Simulation summary

orthorhombic Ti1 W5 (Cmmm), (131) facet
functional: r²SCAN
WF: 4.81 eV